DFT results

At the r2SCAN level, a chlorine–vacancy defect pair (Cl_{S}–V_{S}) in 2H-WS2 (P63/mmc) (2H polytype, at the measured lattice, charge -1) shows a Bader charge of W (mean over 2 atoms 1.7 Å from the defect's centre) of 1.11 e, a Bader charge of W (one atom 1.8 Å from the defect's centre) of 1.08 e, a Bader charge of S (mean over 4 atoms 3.4 Å from the defect's centre) of -0.72 e, a Bader charge of S (mean over 8 atoms 3.5 Å from the defect's centre) of -0.69 e and a Bader charge of W (one atom 3.7 Å from the defect's centre) of 1.30 e.
According to r2SCAN, amorphous indium gallium zinc oxide (In:Ga:Zn = 3:1:1 in atomic ratio) with interstitial oxygen (at a site where it rests at charge 0 as a peroxide ion, with O bonded to In at 2.11 Å, In at 2.11 Å, and O bonded to Zn at 2.06 Å, In at 2.15 Å, Fermi level at the conduction band minimum, against ½O2) (remark: a learned potential made the glass; not checked against measurements, and a related check on crystals missed; a single hole may be bound too weakly; one site in one model; a lower form of another sort isn't counted) has a formation energy (charge -1) of 0.19 eV.
According to LAK on r²SCAN geometries, an H atom (of a hydroxyl; nearest O at 0.981 and 1.87 Å; its O has Ga at 1.92 Å (which has 4 O), Ga at 1.99 Å (5 O)) at interstitial H (charge +1; as a hydroxyl; nearest metals Ga at 2.4 Å, Ga at 2.4 Å, Ga at 2.7 Å, Ga at 2.8 Å and Ga at 3.2 Å) in amorphous In-Ga-Zn oxide (In:Ga:Zn = 1:2:1) (remark: such values missed their lab check, which had only other elements; a learned potential made the glass; includes a lasting rearrangement of the glass) has a quadrupole coupling C_Q of ²H of 0.241 MHz and a field-gradient asymmetry η of 0.10.
At the ωB97X-D3(BJ) level, gaseous TaF4(OSiMe3) (name: tetrafluoro(trimethylsiloxo)tantalum) shows a zero-point energy of 3.407 eV.
At the optB88-vdW//r²SCAN+rVV10 level, the reaction [C5H7O2]* + Hf(NO3)4 → NO3* + [C5H7O2]Hf(NO3)3 at a full inhibitor layer of acetylacetone (enol) (bound by Hacac + NH2* → C5H7O2* + NH3; 3.4 per nm²), less one molecule per cell, on a-Si3N4 with 4.3 NH2/nm² and 4.3 NH/nm² (1.16 nm² cell) (remark: not checked against measurements; its edge-sharing tetrahedra may be unusually reactive; one patch of a glass that a learned potential made; the slab has a lower form) shows a reaction energy (from the separated reactants to the adsorbed products) of -1.77 eV.
At the ωB97X-D3(BJ) level, the gas-phase protolysis Ir(MeCp)(cod) + HI → Ir(cod)I + MeCpH (MeCpH: 1-methylcyclopentadiene, cod: 1,5-cyclooctadiene) shows a Ir-I distance (new bond in the first product) of 2.57 Å, a Ir-I Mayer bond order (new bond in the first product) of 0.88, a Hirshfeld charge on the Ir in the first product of 0.19 e, a H-C distance (new bond in the second product) of 1.11 Å and a H-C Mayer bond order (new bond in the second product) of 0.92.
At the PBEsol ΔSCF on r²SCAN geometries level, a hydrogen–oxygen defect pair (H_{i}–O_{i}) in α-quartz SiO2 (charge +1, atom: O with 1 O at 1.46 Å and 2 Si at 1.75 to 1.76 Å, bonded to the defect's own O) (remark: such values missed their lab check; less sure, as charge may have moved towards the hole) shows a core-level O 1s binding-energy shift (relative to the perfect crystal) of 3.87 eV.
At the RPBE//r²SCAN+rVV10 level, the reaction Hf* + 4 F* + 2 NH3(g) → Hf vacancy + HfF4(NH3)2(g) at a top Hf atom (originally bonded to 5 F and 1 O) on a-HfO2 with 6.7 F/nm² (1.19 nm² cell) (remark: not checked against measurements; one patch of a glass that a learned potential made; the surface is metastable, as it has a lower form) shows an overall reaction energy per atom removed of 0.28 eV.
At the r2SCAN level, tetragonal (P42/nmc) ZrO2 doped with 6.25 at.% Ti (cation basis) (clamped to the polar phase's (111) plane at +1% biaxial strain, in its own lowest orientation, one quasi-random Zr30Ti2O64 cell) (remark: not checked against measurements) shows a shortest edge of the pseudocubic cell of 5.080 Å, a middle edge of the pseudocubic cell of 5.095 Å and a longest edge of the pseudocubic cell of 5.255 Å.
According to r²SCAN+rVV10, pseudomorphic Ni/V(110) (2 monolayers) (remark: the slab's magnetism may be an artefact) has a work function of 4.56 eV, a shortest distance from the first layer to substrate V of 2.42 Å, a Bader charge per atom of the first layer of -0.38 e, a magnitude of the top layer's Hirshfeld spin moment per atom of 0.99 μB and a top layer's d-band centre relative to the Fermi level of -1.87 eV.
According to r2SCAN, an In atom (bonded to 4 O; 2.87 Å from the defect) at interstitial H (charge -1; as H on metal; nearest metals Zn at 1.7 Å, In at 1.9 Å, Zn at 2.9 Å, In at 2.9 Å and In at 3.4 Å) in amorphous InGaZnO4 of low density (5.53 g/cm³) (remark: such values missed their lab check, which had only other elements; a learned potential made the glass; usually not the lowest form at this charge) has a quadrupole coupling C_Q of ¹¹⁵In of -151 MHz and a field-gradient asymmetry η of 0.55.
At the HSE06-D3(BJ)//r²SCAN+rVV10 level, the reaction SiH2Cl2(g) + H* → SiH2Cl* + HCl(g) (exchange with a surface group; the two bonds swap partners) at a surface Si atom on H-terminated 4H-SiC(0001) (0.98 nm² cell) (remark: not checked against measurements) shows an activation barrier (from the adsorbed state) of 2.88 eV, a transition-state energy (relative to the separated reactants) of 2.56 eV, a reverse barrier (from the adsorbed products) of 1.96 eV and an overall barrier (largest rise from any state to a later one, desorption included) of 2.88 eV.
According to r2SCAN, the WC-type WC (10-11) twin boundary has a radius of the largest interstitial hole, to the nearest nucleus of 2.10 Å.
At the RPBE on rescaled r²SCAN geometries level, the V_Hf–F complex in hafnium nitride (HfN) (Fm-3m) (remark: not checked against measurements) shows a log10 of the vacancies per host atom needed to trap half of the F (100 °C) of -21.8, a log10 of the vacancies per host atom needed to trap half of the F (400 °C) of -12.6 and a log10 of the vacancies per host atom needed to trap half of the F (800 °C) of -8.4.
At the TASK level, V_O near the a-Al2O3/a-SiO2 interface (3.1 Å into the amorphous SiO2 from interface 1, at a site bonded to 2 Si) (remark: one site in one model; includes a wider rearrangement of the stack; the same calculation in HSE06 missed its lab check) shows an effective correlation energy U (charge +1) of -1.41 eV.
According to r²SCAN+rVV10, anatase TiO2 with 1 Mg for Ti and 2 Ta for Ti in 8 formula units (lowest arrangement found, stress-free, space group Cm, the ideal anatase cell's axes a ≤ b) (remark: not checked against measurements) has a lattice constant a of 3.807 Å, a lattice constant b of 3.813 Å, a lattice constant c of 9.724 Å, a volume per formula unit of 35.29 Å³ and a largest deviation of a cell angle from 90° of 0.1 degrees.
According to PBE0-D3(BJ)/SMD//B3LYP-D4, the aqueous cleavage of the Si-Cl bond of SiCl3-Cl by water (helped by HF) (3 further explicit waters, etchant at 1 mol/L, associative path) (remark: this method missed its lab check) has a Gibbs energy of the third intermediate relative to the separated reactants (adduct, 25 °C) of 19.9 kJ/mol, a Gibbs energy of the fourth transition state relative to the separated reactants (Si-Cl breaks, 25 °C) of 23.9 kJ/mol and a Gibbs energy of the product complex relative to the separated reactants (25 °C) of -26.0 kJ/mol.
At the rev-vdW-DF2//r²SCAN+rVV10 level, the reaction O-H* + Hf(NMe2)4 → O-Hf(NMe2)3* + HNMe2 (Hf(NMe2)4 = tetrakis(dimethylamido)hafnium) at a full inhibitor layer of acetic acid (bound by AcOH + OH* → C2H3O2* + H2O; 3.4 per nm²), less one molecule per cell, on OH-terminated a-WO3 (4.1 OH/nm²) as a model for tungsten native oxide (1.46 nm² cell) (remark: not checked against measurements; from a constrained structure, not a true saddle; may be too low, as electrons probably enter the slab's coarsely sampled conduction band; one patch of a glass that a learned potential made; the constraint may raise the top) shows a transition-state energy (relative to the separated reactants) of -0.51 eV, an activation barrier (from the adsorbed state) of 0.76 eV and a shift of the transition-state energy by the inhibitor (inhibited less uninhibited surface, each at its best site) of 0.59 eV.
At the LC-ωPBE-D3(BJ)/SMD//B3LYP-D4 level, Si–N bond rupture upon H2SO4 attack on the silicon nitride model compound SiF3-N(SiH3)2 in aqueous media (3 further explicit waters, etchant at 1 mol/L, its parts already together, associative path) (remark: this method missed its lab check) shows a Gibbs energy of the reactant complex relative to the separated reactants (25 °C) of 34.0 kJ/mol, a Gibbs energy of the first intermediate relative to the separated reactants (adduct, 25 °C) of 34.5 kJ/mol, a Gibbs energy of the second transition state relative to the separated reactants (H transfer, 25 °C) of 44.8 kJ/mol, a Gibbs energy of the second intermediate relative to the separated reactants (adduct, 25 °C) of 34.0 kJ/mol, a Gibbs energy of the third intermediate relative to the separated reactants (adduct, 25 °C) of 20.3 kJ/mol and a Gibbs energy of the fourth transition state relative to the separated reactants (Si-O forms and H transfer, 25 °C) of 42.4 kJ/mol.
At the HSE06 on r²SCAN geometries level, an O atom (bonded to 1 In and 2 Ga; 3.44 Å from the defect) at interstitial H (charge +1; as a hydroxyl; nearest metals Ga at 2.5 Å, Zn at 2.7 Å, In at 2.8 Å, Ga at 3.4 Å and Ga at 3.4 Å) in amorphous indium gallium zinc oxide with an atomic ratio of In:Ga:Zn = 1:3:2 (remark: such values missed their lab check; a learned potential made the glass) shows a quadrupole coupling C_Q of ¹⁷O of 2.83 MHz.
At the HISS level, V_O near the a-Al2O3/a-InGa3Zn2O8 interface (2.8 Å into the amorphous InGa3Zn2O8 from interface 2, at a site bonded to 3 Ga + 1 Zn) (remark: one site in one model; one charge is only metastable; the glass itself may hold the carrier; a lower structure may be missing; the same calculation in HSE06 missed its lab check) shows a transition level above valence band of amorphous InGa3Zn2O8 (+2/0) of 3.98 eV.
According to HSE06 on r²SCAN geometries, an In atom (neighbours O at 2.07, 2.09, 2.20, 2.23, 2.26 and 2.30 Å; nearest metal In at 3.17 Å; 2.73 Å from the defect) at interstitial H (charge 0; as H on metal; nearest metals Zn at 1.7 Å, In at 2.5 Å, Ga at 2.6 Å, In at 2.7 Å and In at 2.7 Å) in amorphous indium gallium zinc oxide with an atomic ratio of In:Ga:Zn = 2:1:1 (remark: a learned potential made the glass; this form is never the stable one in HSE06) has a net s spin on the atom (in its PAW sphere) of -0.002 electrons, a net p spin on the atom (in its PAW sphere) of -0.002 electrons and a net d spin on the atom (in its PAW sphere) of -0.001 electrons.
At the RPBE//r²SCAN+rVV10 level, the reaction O-H* + O-GaEt2* → (O)2GaEt* + C2H6 (later ligand exchange; following O-H* + GaEt3 → O-GaEt2* + C2H6; the grafted Ga is bonded to one O and one OH of the surface) on hydroxylated wz-ZnO(0001) with 5.6 bridging OH per nm² (1.08 nm² cell) (remark: not checked against measurements; may be largely strain; the polar slab has an unscreened field) shows a reaction energy (to the separated products) of -0.05 eV, a reaction energy (to the adsorbed products, before desorption) of 0.19 eV and a desorption energy of the gaseous product of -0.23 eV.
At the r2SCAN level, an B atom dissolved interstitially in amorphous Ti37Al27C36 (relaxed from the largest voids, mean over sites) (remark: a learned potential made the glass) shows a magnetic moment of B (at rest) of 0.0 μB and a distance from B to its nearest atom (at rest) of 1.67 Å.
According to RPBE//r²SCAN+rVV10, the etch reaction 1/2 Al2O3(s) + 3 HCl(g) + 2 CO(g) → AlCl3(CO)2(g) + 1.5 H2O(g) of bulk solid phase of Al2O3 (R-3c) (remark: only r2SCAN+rVV10 has a lab check's verdict; the last uptake includes an O atom's return to its site) has an overall reaction energy per atom removed of -0.04 eV.
According to B2GP-PLYP-D3(BJ)//ωB97X-D3(BJ), the gas-phase dissociative electron attachment e⁻ + SeCl3 → SeCl2 + Cl⁻ (remark: not checked against measurements) has a thermochemical threshold energy at 0 K of -2.45 eV.
At the r²SCAN-D4//PBE0-D3(BJ) level, the gas-phase reaction AlBr2I → AlBr2 + I (remark: not checked against measurements) shows a reaction enthalpy at 298 K of 316.1 kJ/mol.
At the PBE0-D3(BJ)//ωB97X-D3(BJ) level, the gas-phase reaction Hf(CH3O)3Cp + cyclo[OSiH2OSiH2OSiH2] → Hf(OSiH2OSiH2OSiH2(cyclo[CHCHCHCHCH]))(CH3O)3 (second reactant: a molecular model of a siloxane ring of three Si; surface modeled: silica) (remark: not checked against measurements; the new group bends back onto the metal, which a surface may not allow) shows a reaction enthalpy at 298 K of 24.9 kJ/mol.
At the RPBE//rev-vdW-DF2 level, SiCl3N(CH3)2 dissociation into N(CH3)2 and SiCl3 on the Ni-terminated (100) surface of δ-Ni2Si (lattice axes b < a < c) (remark: DFT didn't follow the whole path) shows an activation barrier from the adsorbed reactant of 1.07 eV and an energy of the transition state relative to the gas-phase reactant of 1.11 eV.
According to HSE06 on r²SCAN geometries, the inversion domain boundary of the type IDB* on (11-20) in GaP (P63mc) (repeated every 29 Å) (remark: not checked against measurements) has a calculated band gap without the fault of 2.176 eV.
At the r2SCAN level, As substituting for Si at the (101) twin boundary in MnP-type NiSi (one solute atom per 1.01 nm²) (remark: not checked against measurements) shows a segregation energy from a substitutional site in bulk NiSi (negative if bound) (most stable site) of -0.25 eV.
According to r²SCAN+rVV10, the reaction Zr-O + NH3 → Zr-NH2 + H-O of one molecule with one Zr-O bond in amorphous ZrO2 (at one 2.02 Å bond picked for a low transition state, with the attacked Zr bonded to 6 O, and the leaving O to 3 Zr at angles of 130° and 132° to the bond) (remark: this method missed its lab check on reaction energies; a learned potential made the glass; other bonds change too; the search is unsure in glasses with a metal; the attacked bond doesn't fully break) has a reaction energy (from the free gas and the empty glass, negative if favourable) of 0.32 eV.